Crystal, Space group, Case, Functional, E_surf [J m-2]
(10-10)-oriented Ga2GeRh2 surface, No. 164, film thickness 10.7 Å, DFT (r2SCAN), 1.5